Simulation summary

DFT-PBEsol predicts that Cu1 Fe2 S3 in Pnma, No. 62 (remark: doubtful: the run may have ended in a false, metastable or unconverged electronic or spin state) has a lattice parameter a of 5.857 Å, a unit cell dimension b of 9.597 Å and a lattice parameter c of 6.247 Å. DFT (r2SCAN) predicts that a Ba substitutional on Y (BaY) in delafossite YCuO2 in R-3m, No. 166 (1 in 7) has a lattice parameter a of 3.591 Å, a lattice parameter c of 17.17 Å, a ⟨dNN⟩ (dopant site, 6-fold coordination) of 2.619 Å and a lattice volume change on a per-atom basis of 4.373 %. DFT-PBEsol predicts that Cl substituting for Te (site 4 of 4) in Pb7SSe2Te4 in P1 (1 in 8) has a lattice parameter a of 4.441 Å, a unit cell dimension b of 9.894 Å, a lattice parameter c of 10.82 Å, a ⟨dNN⟩ (dopant site, 6-fold coordination) of 3.210 Å and a lattice volume change on a per-atom basis of -0.529 %. DFT (r2SCAN) gives a Cd substitutional on In (CdIn) (next to 8 In and 4 Y) in In6 Sc1 Y1 in P4/mmm, No. 123 (1 in 24) a lattice parameter a of 4.552 Å, a lattice parameter c of 9.088 Å, a ⟨dNN⟩ (dopant site, 12-fold coordination) of 3.239 Å and a lattice volume change on a per-atom basis of -0.477 %. r²SCAN+D3(BJ) predicts that Se1 Te7 Ti1 Zr3 in P3m1, No. 156 has a lattice parameter a of 3.903 Å and a lattice parameter c of 26.43 Å. r²SCAN+rVV10 predicts that Re substituting for Mn in Ge2MnSe4 in R-3m (1 in 4) has a lattice parameter a of 3.706 Å, a ⟨dNN⟩ (dopant site, 6-fold coordination) of 2.519 Å and a lattice volume change on a per-atom basis of 0.766 %. DFT (r2SCAN) gives a Sn substitutional on Ge (SnGe) in L21 MnCo2Ge (1 in 8) a lattice parameter a of 5.720 Å, a ⟨dNN⟩ (dopant site, 8-fold coordination) of 2.545 Å and a lattice volume change on a per-atom basis of 1.840 %. DFT (r2SCAN) gives a Cr substitutional on Mn (CrMn) in Cu1 Mn1 Zn6 in P4/mmm, No. 123 (1 in 4) a lattice parameter a of 3.920 Å, a lattice parameter c of 7.071 Å, a ⟨dNN⟩ (dopant site, 12-fold coordination) of 2.718 Å and a lattice volume change on a per-atom basis of 0.438 %.